First-principles data

Q: What does r²SCAN give for SrFe4As12 skutterudite?
A: The volume is 17.1 Å³/atom.

Task: estimate the PBE0 result for BaSrDy4O8 (#26).
Answer: density 7.89 g/cm³ and energy above competing phases 4 meV/atom

Task: estimate the r²SCAN result for the (21-1) surface of CaBiTaO5 (#14).
Answer: surface energy 0.72 J/m2

Q: What does r²SCAN+rVV10 give for the (010) surface of CsSmCdSe3 (#63) (remark: 4f levels left out)?
A: The ionization potential is 3.28 eV.